Calculated properties

According to r2SCAN+D4, GeSb<sub>2</sub>Te<sub>4</sub> (space group R3m, #160) has an electron density-of-states effective mass of 2.03 m_e, a smallest splitting between the lowest and next conduction bands near the conduction band minimum of 0.00 eV, a smallest principal value of the conduction-band effective mass tensor of 0.19 m_e, a heaviest principal electron mass of 1.14 m_e, a vertical energy gap from the conduction band edge to the next band up of 0.13 eV and a m*<sub>DOS</sub>,h of 0.67 m_e.
According to r2SCAN, TaNbS<sub>8</sub> (space group Cc, #9) has an electron density-of-states effective mass of 1.54 m_e, a smallest principal value of the conduction-band effective mass tensor of 0.36 m_e, a heaviest principal electron mass of 7.48 m_e, a vertical energy gap from the conduction band edge to the next band up of 0.26 eV, a m*<sub>DOS</sub>,h of 3.65 m_e and a minimum eigenvalue of the hole effective-mass tensor of 0.33 m_e.
According to r2SCAN+rVV10, SrCu2O2 (space group I41/amd) has an electron density-of-states effective mass of 0.34 m_e, a smallest principal value of the conduction-band effective mass tensor of 0.31 m_e, a heaviest principal electron mass of 0.48 m_e, a vertical energy gap from the conduction band edge to the next band up of 0.14 eV, a m*<sub>DOS</sub>,h of 3.24 m_e and a minimum eigenvalue of the hole effective-mass tensor of 1.29 m_e.
At the r2SCAN level, Bi2SiO5 (space group Cmcm) shows an electron density-of-states effective mass of 0.86 m_e, a smallest principal value of the conduction-band effective mass tensor of 0.38 m_e, a heaviest principal electron mass of 4.72 m_e, a vertical energy gap from the conduction band edge to the next band up of 1.03 eV, a m*<sub>DOS</sub>,h of 2.84 m_e and a minimum eigenvalue of the hole effective-mass tensor of 0.71 m_e.
At the r2SCAN level, Mg2In2S5 (space group P-3m1) shows an electron density-of-states effective mass of 0.23 m_e, a smallest principal value of the conduction-band effective mass tensor of 0.23 m_e, a heaviest principal electron mass of 0.27 m_e, a vertical energy gap from the conduction band edge to the next band up of 0.88 eV, a hole density-of-states effective mass (r2SCAN) of 5.75 m_e and a minimum eigenvalue of the hole effective-mass tensor of 1.70 m_e.
According to r2SCAN, Sr2CuZn2P3 (space group P63/mmc) has an electron density-of-states effective mass of 1.208 m_e, a smallest principal value of the conduction-band effective mass tensor of 0.40 m_e, a heaviest principal electron mass of 0.70 m_e, a vertical energy gap from the conduction band edge to the next band up of 0.13 eV, a m*<sub>DOS</sub>,h of 0.857 m_e and a minimum eigenvalue of the hole effective-mass tensor of 0.262 m_e.
According to r2SCAN, cristobalite-type BAsO<sub>4</sub> (space group I-4, #82) has an electron density-of-states effective mass of 0.66 m_e, a smallest principal value of the conduction-band effective mass tensor of 0.62 m_e, a heaviest principal electron mass of 0.71 m_e, a vertical energy gap from the conduction band edge to the next band up of 3.04 eV, a m*<sub>DOS</sub>,h of 8.85 m_e and a minimum eigenvalue of the hole effective-mass tensor of 2.53 m_e.
At the r2SCAN level, Na<sub>2</sub>PbSeBr<sub>2</sub> (space group I4/mmm, #139) shows an electron density-of-states effective mass of 0.89 m_e, a smallest principal value of the conduction-band effective mass tensor of 0.13 m_e, a heaviest principal electron mass of 14.92 m_e, a vertical energy gap from the conduction band edge to the next band up of 0.75 eV, a m*<sub>DOS</sub>,h of 1.08 m_e and a minimum eigenvalue of the hole effective-mass tensor of 0.12 m_e.
According to r2SCAN, low quartz (SiO<sub>2</sub>) has an electron density-of-states effective mass of 0.50 m_e, a smallest principal value of the conduction-band effective mass tensor of 0.50 m_e, a heaviest principal electron mass of 0.51 m_e, a vertical energy gap from the conduction band edge to the next band up of 3.49 eV, a m*<sub>DOS</sub>,h of 11.70 m_e and a minimum eigenvalue of the hole effective-mass tensor of 2.43 m_e. In the lab, SiO2 (amorphous) shows an electron mass of 0.5 m_e (film, tunnelling effective mass, thermally grown thin oxide, Fowler-Nordheim tunnelling).
At the r2SCAN level, SrCu<sub>2</sub>GeSe<sub>4</sub> (space group Ama2, #40) shows an electron density-of-states effective mass of 0.965 m_e, a smallest principal value of the conduction-band effective mass tensor of 0.428 m_e, a heaviest principal electron mass of 1.173 m_e, a vertical energy gap from the conduction band edge to the next band up of 0.74 eV, a m*<sub>DOS</sub>,h of 1.81 m_e and a minimum eigenvalue of the hole effective-mass tensor of 0.439 m_e.
According to r2SCAN, TlCuZrSe<sub>3</sub> (space group Cmcm, #63) has an electron density-of-states effective mass of 1.20 m_e, a smallest principal value of the conduction-band effective mass tensor of 0.27 m_e, a heaviest principal electron mass of 4.34 m_e, a vertical energy gap from the conduction band edge to the next band up of 0.21 eV, a m*<sub>DOS</sub>,h of 1.17 m_e and a minimum eigenvalue of the hole effective-mass tensor of 0.23 m_e.
According to r2SCAN+rVV10, Tl<sub>3</sub>(SeO<sub>3</sub>)F (space group R3m, #160) has an electron density-of-states effective mass of 0.34 m_e, a smallest principal value of the conduction-band effective mass tensor of 0.31 m_e, a heaviest principal electron mass of 0.38 m_e, a vertical energy gap from the conduction band edge to the next band up of 0.95 eV, a m*<sub>DOS</sub>,h of 4.77 m_e and a minimum eigenvalue of the hole effective-mass tensor of 0.60 m_e.
At the r2SCAN level, Sn<sub>2</sub>TeBr<sub>2</sub> (space group R-3m, #166) shows an electron density-of-states effective mass of 0.36 m_e, a smallest principal value of the conduction-band effective mass tensor of 0.20 m_e, a heaviest principal electron mass of 1.69 m_e, a vertical energy gap from the conduction band edge to the next band up of 0.70 eV, a m*<sub>DOS</sub>,h of 0.55 m_e and a minimum eigenvalue of the hole effective-mass tensor of 0.52 m_e.
According to r2SCAN+rVV10, MnCl<sub>3</sub> (space group R3, #146) has an electron density-of-states effective mass of 20.52 m_e, a smallest principal value of the conduction-band effective mass tensor of 16.21 m_e, a heaviest principal electron mass of 27.46 m_e, a vertical energy gap from the conduction band edge to the next band up of 0.08 eV, a m*<sub>DOS</sub>,h of 26.83 m_e and a minimum eigenvalue of the hole effective-mass tensor of 15.27 m_e.
At the r2SCAN level, K2MgSnS4 (space group P2/m) shows an electron density-of-states effective mass of 0.54 m_e, a smallest principal value of the conduction-band effective mass tensor of 0.30 m_e, a heaviest principal electron mass of 0.65 m_e, a vertical energy gap from the conduction band edge to the next band up of 3.20 eV, a m*<sub>DOS</sub>,h of 3.54 m_e and a minimum eigenvalue of the hole effective-mass tensor of 0.54 m_e.
According to r2SCAN+rVV10, RbHgBr<sub>3</sub> (space group Pnma, #62) has an electron density-of-states effective mass of 0.68 m_e, a smallest principal value of the conduction-band effective mass tensor of 0.58 m_e, a heaviest principal electron mass of 0.87 m_e, a vertical energy gap from the conduction band edge to the next band up of 1.35 eV, a m*<sub>DOS</sub>,h of 3.95 m_e and a minimum eigenvalue of the hole effective-mass tensor of 0.46 m_e.